First-principles data

wurtzite magnesium selenide(10-10) surface (space group P63mc, No. 186) (3.7 Å film) was studied in DFT-PBEsol, where its surface energy equals 0.40 J/m².
Within RPBE, SnGeO4(100) surface (space group Cmmm, No. 65) (16.3 Å film) (remark: doubtful: it includes the strain energy of another functional's geometry) is found to have a surface energy of 0.79 J/m².